Simulation summary

Task: estimate the ωB97X-D3(BJ) result for the gas-phase ligand exchange Co(Me-amd)2 + AlH3 → CoH(Me-amd) + AlH2(Me-amd) (Me-amd: N,N'-dimethylacetamidinate).
Answer: first reactant's reacting Co–N bond length 2.03 Å, Mayer's bond order for the reacting cobalt-nitrogen bond in the first-listed reactant 1.08, q_Hirshfeld(Co) in the first reactant 0.37 e, Al–H interatomic distance for the bond undergoing reaction in the second reactant 1.59 Å, MBO of the reacting Al–H bond in reactant 2 0.95 and Hirshfeld charge at the Al center of the second reactant 0.49 e